Calculated properties

Formula  System  Method  Remark  Result
otherwise Cl-covered Si(001)-2×1  reaction CH3* + H* → CH4(g) (recombinative desorption) at the two atoms of one dimer (Si-CH3 and Ge-H), 2.36 nm² cell  transition-state theory on HSE06-D3(BJ)//r²SCAN+rVV10 with a ωB97M-V cluster correction  r2SCAN+rVV10 missed its lab check on barriers; a higher saddle may lie on the way; other bonds change too; the surface rearranged as it relaxed  log₁₀ k at 400 °C (barrier crossing, k in s⁻¹) -6.3; log₁₀ k at 600 °C (barrier crossing, k in s⁻¹) -1.7; log₁₀ k at 800 °C (barrier crossing, k in s⁻¹) 1.1; log₁₀ k at 1000 °C (barrier crossing, k in s⁻¹) 3.1
2×1 reconstruction of the clean Si(001) surface  reaction SiHCl3(g) → SiCl3* + H* (dissociative adsorption) at neighbouring atoms of two dimers in one row (bare Si and bare Si), surface supercell of 2.36 nm²  transition-state theory on HSE06-D3(BJ)//r²SCAN+rVV10  r2SCAN+rVV10 missed its lab check on barriers; the path was followed in a higher electronic state  log10[k(800 °C)/s⁻¹], starting from the adsorbed state 11.4; log10[k(1000 °C)/s⁻¹], starting from the adsorbed state 11.5
α-cristobalite SiO<sub>2</sub>(101) with 4.9 single Si-OH groups per nm²  reaction O-BCl2* + H2O + H2O → O-BCl(OH)* + HCl + H2O (co-reactant's ligand exchange; following O-H* + BCl3 → O-BCl2* + HCl; the grafted B is bonded to one O of the surface), surface supercell of 1.63 nm²  transition-state theory on HSE06-D3(BJ)//r²SCAN+rVV10  r2SCAN+rVV10 missed its lab check on barriers; the products lie above the transition state  log10[k(100 °C)/s⁻¹], starting from the adsorbed state 9.3; log10[k(200 °C)/s⁻¹], starting from the adsorbed state 10.1; log10[k(300 °C)/s⁻¹], starting from the adsorbed state 10.6; log10[k(400 °C)/s⁻¹], starting from the adsorbed state 10.9